Calculated properties

At the DFT (r2SCAN) level, a neutral missing Mo atom (next to 6 Se) in a sheet of ordered MoSe1.75S0.25 (supercell size: 36 atoms, reference: pure elements) (remark: doubtful: it includes the strain energy of another functional's geometry) shows a formation energy E_f of 6.25 eV. At the DFT (r2SCAN) level, the (110) cubic ScGa surface in Pm-3m (4.7 Å slab) shows a work function of 3.63 eV. At the optB88-vdW level, the (100) orthorhombic TiMoN surface in Imma (6.2 Å slab) shows a density of states within about 0.2 eV of the Fermi energy of 0.772 states/eV per atom. At the DFT (r2SCAN) level, the (110) surface plane of hafnon (HfSiO4) (11.7 Å slab) shows an electron affinity χ of 3.21 eV. According to DFT-PBE, a neutral missing Hf atom (site 2 of 2) in hexagonal Hf2ZrW3N6 in P-6 (36-site supercell) has a density of states within about 0.4 eV of the Fermi energy of 0.246 states/eV per atom. At the PET-OMat-S (machine-learned potential) level, the (11-20) hexagonal GaAs surface in P6_3/mmc (7.5 Å slab) shows an E_surf of 0.23 J m-2. In the lab, GaAs (F-43m) shows a surface energy of 0.76 J/m² (single crystal, (110) face, double cantilever beam). At the DFT-PBEsol level, Si substituting for Ga in Ga3Al3As3SbP2 in P31m (1 in 9) (remark: doubtful: the cell isn't fully relaxed) shows an energy of substitution of 1.22 eV. At the DFT-PBE level, a 2D slab of ordered PtTe1.25S0.75 shows a ΔEf of -0.33 eV per atom. According to DFT-PBEsol, the (11-20) surface of Ba2HF3 in R3m (8.7 Å film) has an E_surf of 0.43 J m-2. According to DFT-PBEsol, orthorhombic Zr2GeSiO8 in Imm2 has a ΔEf of -2.72 eV per atom. At the DFT (LDA) level, the (100) orthorhombic ordered PtGe0.5Si0.5 surface in Pmn2_1 (7.3 Å slab) shows a density of states within about 0.2 eV of the Fermi energy of 0.440 states/eV per atom. At the DFT (r2SCAN) level, the (110) surface of CoAl7 in P2/m (4.8 Å film) (remark: doubtful: it includes the strain energy of another functional's geometry) shows an E_surf of 0.80 J m-2. At the DFT (r2SCAN) level, trigonal In3P2As in P3m1 shows an atomic volume of 26.6 A^3/atom. According to DFT (LDA), a Si substitutional on C (site 1 of 2) in rhombohedral Zr3C2 in R3m (with 7.14% silicon) (remark: doubtful: the average over energy may be far from the value at the Fermi level itself, and can even change the other way) has a density of states within about 0.4 eV of the Fermi energy of 0.483 states/eV per atom. According to DFT-PBEsol, the (11-20) 4H-ZnS surface in P6_3mc (3.8 Å slab) has a mean nearest-neighbour (NN) spacing of 2.237 Å, a distance between the top and bottom atomic planes of the slab of 2.236 Å and a minimum nearest-neighbour distance of 2.236 Å. According to DFT (r2SCAN), a neutral In-on-Al antisite in monoclinic ordered In0.75Al0.25N in Pm (32-site supercell) has an average outward displacement of the defect's nearest neighbors of 0.221 Å and a maximum host-atom displacement of 0.235 Å. At the PET-OMat-S (machine-learned potential) level, monoclinic ScGaYAlN4 in Pm shows a K0 of 140 GPa. According to DFT-PBEsol, a neutral As-on-Sb antisite in CuPt-ordered GaAs0.5Sb0.5 (supercell size: 28 atoms, reference: pure elements) has a formation energy E_f of -0.42 eV. At the DFT-PBE level, the (100) surface of TiPdSi2 in Pmn21 (7.8 Å film) shows an E_surf of 1.12 J m-2. At the PET-MAD-S 1.6 (machine-learned potential) level, the (0001) beta-Sn3N4 surface (6.9 Å slab) shows an E_surf of 1.69 J m-2. According to DFT (LDA), the (11-20) rhombohedral MgSnSTe surface in R3m (6.1 Å slab) has a valence band maximum below the vacuum level of 5.06 eV. At the DFT-PBE level, a Ga substitutional on Mg in tetragonal MgLu2S4 in I4_1/amd (1-in-4 replacement) (remark: doubtful) shows a net μ_spin per cell of 0.000 Bohr magnetons and a maximum spin magnetic moment on a single atom of 0.000 Bohr magnetons. At the AM05 level, orthorhombic InAlGaAs3 in C222_1 shows a hole eff. mass (directional harmonic avg.) of 0.097 mₑ and a ΔH_mix relative to InGa2As3 (I-4m2) and InAl2As3 (I-4m2) of 2.208 meV per atom. At the DFT-PBE level, a neutral missing Ti atom in tetragonal Ti4H5 in P-42m (36-site supercell) shows a density of states within about 0.4 eV of the Fermi energy of 0.539 states/eV per atom.